Within r2SCAN meta-GGA, a (110)-oriented surface of tetragonal Fe₂NiAs (iron nickel arsenide) in I-4 (12.9 Å thick film) is found to have a work function Φ of 4.47 eV.